Simulation summary

A vacancy of In next to interstitial H in CuAu-I ordered InGaAs2 [P-4m2] (In and Ga in alternate (001) planes (the real alloy is mostly random), charge -1, Cs symmetry) was studied in DFT-r2SCAN, where its d(H–As) at the defect (64-atom host supercell, 1 k-point) equals 1.518 angstrom and its net μ_spin equals 1 μB.